Simulation summary

At the HSE06 on r2SCAN geometries level, an H atom (neighbours Zn at 1.85 Å (which has 3 O), In at 1.86 Å (4 O); nearest O at 2.73 and 2.97 Å) at an O vacancy holding one H (charge +1; as H on metal; the missing O was bonded to 1 In and 2 Zn; nearest metals In at 1.9 Å, Zn at 2.2 Å, Zn at 2.3 Å, Zn at 3.3 Å and In at 4.1 Å) in amorphous InGaZnO4 with a low mass density of 5.24 g cm⁻³ (remark: such values missed their lab check, which had only other elements; a learned potential made the glass; includes a lasting rearrangement of the glass) shows an electric quadrupole coupling constant C_Q of the ²H nucleus of 0.062 MHz and an asymmetry η_Q of the quadrupole coupling tensor of 0.11.